Calculations on the reaction Ru(hfac)2(CO)2* + H* → Ru(hfac)(CO)2* + Hhfac* on Ru(0001) precovered with 5.0 H per nm² (1.59 nm² cell, Hhfac: hexafluoroacetylacetone (enol), hfac: hexafluoroacetylacetonate) with RPBE//rev-vdW-DF2 (remark: the layer rearranges into a higher form than its reference, and a lower one may exist; the search may have missed a lower arrangement of the layer; DFT didn't follow the whole path; the clean surface's cell may differ in width; the clean surface's value is doubtful) yield an energy of the transition state less that on the clean surface, both relative to the gas of -0.42 eV.